{"formula": "the gas-phase dissociative ionization e⁻ + SiH3Et → SiH2Et⁺ + H + 2 e⁻", "xc": "CCSD(T)//ωB97X-D3(BJ)", "remark": "not checked against measurements", "E_th (thermochemical, 0 K) [eV]": 11.02}
{"formula": "gas-phase dissociative ionization e⁻ + SiMe3(OCH2CF3) → SiMe2(OCH2CF3)⁺ (rearranged) + CH3 + 2 e⁻", "xc": "PBE0-D3(BJ)//ωB97X-D3(BJ)", "remark": "not checked against measurements", "E_th (thermochemical, 0 K) [eV]": 9.87}
{"formula": "5-atom Ti cluster on single-layer hexagonal BN", "case": "unreacted adsorbed state", "xc": "GGA-PBEsol", "remark": "the same calculation in r2SCAN+rVV10 missed its lab check", "energy of the heaped or upright form less the flat-lying form [eV]": 0.10}
{"formula": "monoclinic HfO2", "sg": "P21/c", "case": "interstitial Co, net spin 2 μB at charge +1 and 1 μB at charge 0, in a metastable form at charge 0", "xc": "HSE", "remark": "such barriers missed their lab check, and real ones can be far lower", "classical activation energy for electron capture at charge +1, from the CC diagram [eV]": 0.00, "ΔE_b for e⁻ capture (Marcus), initial charge state +1 [eV]": 0.00}
{"formula": "tBuOH adsorbed on bare Ru(0001)", "case": "adsorbed without dissociation, 0.99/nm²", "xc": "r2SCAN+rVV10", "shortest O-Ru bond length between adsorbate and surface [Å]": 2.24, "largest change in C-O bond length on adsorption [Å]": 0.035, "maximum change in C–C bond length upon adsorption [Å]": -0.012}
{"formula": "amorphous Si₃N₄ film surface with NH₂ and NH site densities of 4.3 and 4.3 nm⁻², respectively", "case": "reaction [C5H7O2]* + Hf(NO3)4 → NO3* + [C5H7O2]Hf(NO3)3 at a full inhibitor layer of acetylacetone (enol) (bound by Hacac + NH2* → C5H7O2* + NH3; 3.4 per nm²), A = 1.16 nm², P = 10 Pa", "xc": "transition-state theory on HSE06-D3(BJ)//r2SCAN+rVV10", "remark": "not checked against measurements; a higher saddle may lie on the way; from a constrained structure, not a true saddle; its edge-sharing tetrahedra may be unusually reactive; one patch of a glass that a learned potential made; the slab has a lower form; with estimated vibrations", "activation energy for reaction out of the adsorbed state from the Arrhenius equation at 250 °C [eV]": 4.94, "base-10 logarithm of the unimolecular rate constant from the adsorbed state in s⁻¹ at 250 °C": -34.5, "common logarithm of the rate coefficient for the reverse process (per second) at 250 °C": -23.6, "log10 of the reactive sticking coefficient at 250 °C": -41.3}
{"formula": "dissociation of adsorbed HCN into adsorbed CN and H on Co(0001)", "xc": "rev-vdW-DF2", "remark": "not checked against measurements", "surface reaction energy ΔE, each adsorbate in its own cell [eV]": 0.03}
{"formula": "amorphous Ta₂O₅ with 4.7 OH/nm²", "case": "reaction SiMe2(NMe2)2 → SiC6H18N2(H)* (in which the surface's O-H bond parts, with what it took from the surface in brackets; SiMe2(NMe2)2 = bis(dimethylamino)dimethylsilane), cell footprint 1.27 nm²", "xc": "HSE06-D3(BJ)//r2SCAN+rVV10", "remark": "not checked against measurements; one patch of a glass that a learned potential made; the slab has a lower form", "adsorbed-product state energy with respect to the isolated reactants [eV]": -1.70}
{"formula": "LaScO₃ (perovskite)", "case": "epitaxial (001) film, in-plane biaxial strain of 0%, orthorhombic Pnma, pseudocubic cell with a ≤ b", "xc": "GGA-PBEsol", "remark": "not checked against measurements", "a [Å]": 4.027, "cell length b [Å]": 4.027, "unit-cell dimension c [Å]": 4.030, "volume per f.u. [Å3]": 65.34, "average M–X–M angle between connected octahedra [deg]": 148.0, "maximum deviation of the cell angles from 90° [deg]": 1.3}
{"formula": "polar orthorhombic ZrO₂ (space group 29) with a cation-site Ti fraction of 25%", "case": "zero stress, one Zr₂₄Ti₈O₆₄ special quasirandom structure (SQS)", "xc": "GGA-PBEsol", "remark": "not checked against measurements", "lattice constant a [Å]": 5.220, "b-axis length [Å]": 4.964, "cell length c [Å]": 5.007}
{"formula": "Si-I", "case": "Se-H pair (Se_Si–Hᵢ), net magnetization 0 μB (q = +1), 1 μB (q = 0)", "xc": "HISS", "remark": "depends on the cell's size; such values missed their lab check", "luminescence band width at 0 K for capture of a hole by the defect with charge 0 [eV]": 0.07}
{"formula": "splitting of chemisorbed SiBrI into adsorbed SiBr and an iodine adatom on Si-terminated TaSi₂(101̄2)", "xc": "rev-vdW-DF2", "Si-I bond length in the transition state (breaking bond) [Å]": 2.94, "rigid-slab imaginary frequency at the first-order saddle point, given as a positive number [cm-1]": 61, "net Bader charge on the adsorbate in the activated complex [e]": -0.41, "ΔZPE‡ (forward) [eV]": -0.01}
{"formula": "α-cristobalite SiO₂(101) with a single-silanol density of 4.9 nm⁻²", "case": "band of the O-H stretch of OH bonded to Si (the higher in wavenumber of 2 such; one mode per cell) at the reacting site after the step O-Hf(C5H5)(NMe2)2* → O-HfH(C5H5)(NMe2)* + MeN=CH2 (earlier: HfCp(NMe2)3 binds at O-H and loses NMe2 as HNMe2), cell covering 1.6 square nanometres", "xc": "rev-vdW-DF2", "remark": "the product may have lower forms", "average interatomic distance in the bonds that stretch [Å]": 0.985}
{"formula": "gaseous ZnCl2(NH3)", "case": "name: amminedichlorozinc", "xc": "binary-encounter-Bethe (BEB) theory on Hartree-Fock orbitals with an ωB97M-V threshold", "remark": "not checked against measurements", "maximum of the total ionization cross section σ_ion(E) for electron collisions [Å²]": 12.3, "electron impact energy at maximum σ_ion [eV]": 74}
{"formula": "reaction Rh(C2H4)2(Cp)* → Rh(C2H4)2* + (Cp)* on Al/Rh-terminated RhAl(110)", "xc": "r2SCAN+rVV10//rev-vdW-DF2", "remark": "the same calculation in rev-vdW-DF2 missed its lab check; the saddle is mainly another motion than the bond's breaking", "forward barrier E_a,fwd, referenced to the adsorbed reactant [eV]": 1.08, "transition-state energy referenced to the vapour-phase reactant [eV]": 0.13}
{"formula": "the gas-phase reaction AlCl2Br → AlClBr + Cl", "xc": "PBE0-D3(BJ)", "remark": "not checked against measurements", "bond dissociation enthalpy (BDE) at 298 K [kJ mol⁻¹]": 465.2, "ΔS of reaction at T = 298 K and p = 1 bar [J/(mol K)]": 138}
{"formula": "CuAl", "sg": "C2/m, #12", "case": "beta = 125°", "xc": "RPBE + defect scattering theory", "remark": "not checked against measurements; this defect holds the excess only below a site fraction of about 6e-03 at 400 °C", "residual resistivity per at.% of excess Al (dilute limit, with Cu vacancy as the compensating defect, at the 4i Cu site whose nearest neighbor is Al at 2.49 Å) [μΩ cm]": 5.18}
{"formula": "amorphous Al₂O₃ with 7.2 OH/nm²", "case": "inhibitor layer of isopropanol (bound by iPrOH + OH* → C3H7O* + H2O), cell footprint 1.11 nm²", "xc": "rev-vdW-DF2//r2SCAN+rVV10", "remark": "r2SCAN+rVV10 missed its lab check on layers' densities and losses; one patch of a glass that a learned potential made; the slab has a lower form", "coverage-dependent reaction energy per added molecule (0 to 0.9 molecules per nm²) [eV]": -0.28, "coverage-dependent reaction energy per added molecule (0.9 to 1.8 molecules per nm²) [eV]": -0.18, "coverage-dependent reaction energy per added molecule (1.8 to 2.7 molecules per nm²) [eV]": -0.24, "coverage-dependent reaction energy per added molecule (2.7 to 3.6 molecules per nm²) [eV]": -0.13, "coverage-dependent reaction energy per added molecule (3.6 to 4.5 molecules per nm²) [eV]": 0.54}
{"formula": "m-ZrO₂", "case": "interstitial N, defect charge +2, electron spin 1/2, point symmetry ~C1", "xc": "DD-PBE0 on HSE06 geometries", "combined contribution of all nitrogen atoms to the net spin magnetisation [electrons]": 0.66, "combined contribution of all oxygen atoms to the net spin magnetisation [electrons]": 0.32, "combined contribution of all zirconium atoms to the net spin magnetisation [electrons]": 0.02}
{"formula": "lanthanum–hafnium neutral-atom pair in isolation", "case": "lowest electronic state found, head-on collision, vs. center-of-mass energy", "xc": "scalar-relativistic Hartree-Fock", "remark": "not checked against measurements; lacks spin-orbit coupling, which matters here", "apsis of the collision at 1 eV [Å]": 2.338, "apsis of the collision at 3 eV [Å]": 2.113, "apsis of the collision at 10 eV [Å]": 1.851, "apsis of the collision at 30 eV [Å]": 1.583, "apsis of the collision at 100 eV [Å]": 1.276, "apsis of the collision at 300 eV [Å]": 1.010}
{"formula": "lithium–sulfur neutral-atom pair in isolation", "case": "collision treated classically, repulsive wall only, lowest state found, as a function of relative translational energy", "xc": "scalar-relativistic LDA", "remark": "not checked against measurements", "transport cross-section σ_tr at E = 100 eV [Å²]": 1.37, "transport cross-section σ_tr at E = 300 eV [Å²]": 0.667, "transport cross-section σ_tr at E = 1000 eV [Å²]": 0.246, "transport cross-section σ_tr at E = 3000 eV [Å²]": 0.0760}
{"formula": "non-crystalline In–Ga–Zn oxide with [In]:[Ga]:[Zn] = 1:1:2", "case": "Ga atom (neighbours O at 1.83, 1.91, 1.99, 2.03 and 2.20 Å; nearest metal Zn at 2.98 Å; 2.49 Å from the defect) at an O vacancy (charge +2; the missing O was bonded to 1 In, 1 Ga and 2 Zn; nearest metals Zn at 1.7 Å, In at 2.3 Å, Ga at 2.5 Å, Zn at 3.1 Å and Zn at 3.3 Å)", "xc": "HSE06 ΔSCF on r2SCAN geometries", "remark": "not checked against measurements; a learned potential made the glass; includes a lasting rearrangement of the glass; without the cell's charged background, about 0.2 eV higher per unit of positive charge", "ΔBE(Ga 2p) relative to the Ga mean in the defect-free film [eV]": 0.35}
{"formula": "TaP", "sg": "I41md", "case": "free-standing 0.65 nm thick (112) film, 6 atomic layers, unlike faces with the top one Ta-terminated", "xc": "r²SCAN", "remark": "this method missed its lab check on elements' work functions; magnetic here, unlike the bulk, perhaps spuriously", "average work function of the top and bottom surfaces [eV]": 4.26}
{"formula": "rutile SnO₂", "sg": "P4₂/mnm, #136", "case": "Ta-for-Sn substitution, charge +1, atom: Sn with 6 O at 2.04 to 2.12 Å, 3.2 Å from the defect", "xc": "HSE06 ΔSCF on r2SCAN geometries", "remark": "such values missed their lab check, which had only other elements", "Sn 3d core-level shift relative to the perfect crystal [eV]": 0.53}
{"formula": "heavily doped Ge (Fd-3m) with In substituting for 0.463% of the host atoms (2.0×10²⁰ cm⁻³)", "case": "neutral dopants in a periodic supercell, undoped r2SCAN lattice parameters, without SOC, CBM taken at L", "xc": "TASK on r2SCAN geometries", "remark": "the same calculation in HSE06 missed its lab check; the band edge that is followed isn't the host's outermost in this method", "calculated band gap change of the undoped host at the same hole concentration in a jellium background [eV]": 0.002}
{"formula": "calcium–indium neutral-atom pair in isolation", "case": "lowest-energy state found, ratio of the interatomic potential to the unscreened nuclear repulsion", "xc": "scalar-relativistic r2SCAN", "remark": "not checked against measurements", "Coulomb screening function at an internuclear distance of 0.25 Å": 0.180, "Coulomb screening function at an internuclear distance of 0.3 Å": 0.142, "Coulomb screening function at an internuclear distance of 0.35 Å": 0.112, "Coulomb screening function at an internuclear distance of 0.4 Å": 0.0898, "Coulomb screening function at an internuclear distance of 0.45 Å": 0.0732, "Coulomb screening function at an internuclear distance of 0.5 Å": 0.0607}
{"formula": "non-crystalline In–Ga–Zn oxide with [In]:[Ga]:[Zn] = 5:1:3", "case": "Zn atom (neighbours O at 1.92, 1.97, 1.98 and 2.17 Å; nearest metal In at 2.91 Å), pristine, quenched model 4", "xc": "r²SCAN", "remark": "not checked against measurements; a learned potential made the glass", "Zn 1s BE shift (initial state only) vs. mean Zn BE of the defect-free film [eV]": 0.58}
{"formula": "the gas-phase dissociation SnMeCl2 → SnMeCl + Cl", "xc": "B2GP-PLYP-D3(BJ)//ωB97X-D3(BJ)", "remark": "not checked against measurements", "D_0 [eV]": 2.44}
{"formula": "CO adsorbed on Ni/Si-terminated NiSi(111) precovered with 13.0 Si per nm²", "case": "1.16 nm² cell", "xc": "rev-vdW-DF2", "net atoms-in-molecules (AIM) charge of the adsorbate [e]": -1.22, "adsorption-induced work function shift Δφ [eV]": 0.39, "highest adsorbate normal-mode frequency (harmonic approximation) [cm-1]": 1624}
{"formula": "a-In-Ga-O (cation ratio In:Ga = 1:1)", "case": "In atom (bonded to 6 O at 2.09 to 2.43 Å), pristine, quenched model 4", "xc": "r2SCAN with semicore states", "remark": "such values missed their lab check, which had only other elements; a learned potential made the glass", "¹¹⁵In nuclear quadrupole coupling constant (C_Q) [MHz]": -175}
{"formula": "gaseous SiCl2Br", "case": "name: bromodichlorosilyl radical", "xc": "PBE0-D3(BJ)//ωB97X-D3(BJ)", "remark": "not checked against measurements", "first vertical ionization energy [eV]": 9.02, "electron affinity (vertical) [eV]": 1.90, "EA_adiab [eV]": 2.87, "anion VDE [eV]": 3.65}
{"formula": "Sc,F-codoped polar orthorhombic HfO₂ (Pca2₁) with Sc on 6.25% of cation sites and F on 3.12% of anion sites", "case": "unstressed, one Hf₃₀Sc₂O₆₂F₂ SQS, uniform polarization inversion, polar → tetragonal → reversed polar", "xc": "r2SCAN+rVV10", "mean anion–cation relative displacement [Å]": 0.565, "effective charge per anion over the polarisation reversal path [e]": -1.88}